Sn2Pt2S7Se [P3m1], -2.25% biaxial strain in the (0001) plane, other dimensions held by PBE+D3(BJ) -> CBM effective mass 0.38 m_e
Sc₂Y₃B₃N₈ [No. 6] by DFT-LDA -> CBM effective mass 0.44 m_e
LiNbO₂ (lithium niobium oxide) [No. 194], at 1.5 GPa by DFT-LDA -> CBM effective mass 1.59 m_e
ordered ZnS₀.₂₅Se₀.₃₇₅Te₀.₃₇₅ [No. 6] by DFT (PBE) -> CBM effective mass 0.10 m_e
CdF₂ (cadmium fluoride) [No. 60] by DFT (PBEsol) -> CBM effective mass 0.41 m_e; vs experiment: CdF2 (Fm-3m): electron mass = 0.4 m_e
SnSi4C5 [R3m], -0.8% uniaxial strain along [0001] by DFT (PBE) -> CBM effective mass 0.34 m_e
BaHfSi₃O₉ [No. 188], +0.8% (0001) biaxial strain by DFT (r2SCAN) -> CBM effective mass 0.63 m_e
Ta₃VO₁₀ (tantalum vanadium oxide) [No. 6], at 20 GPa by DFT (PBEsol) (remark: doubtful) -> CBM effective mass 1.95 m_e